Pb<sub>3</sub>Sn<sub>2</sub>S<sub>4</sub>Se (I4mm, No. 107), (100) surface plane, 4.2 Å film by r2SCAN meta-GGA -> computed band gap 1.8 eV
MgCdHgTe<sub>3</sub> (Cm, No. 8), (010) surface plane, 6.9 Å film by r2SCAN meta-GGA -> computed band gap 1.9 eV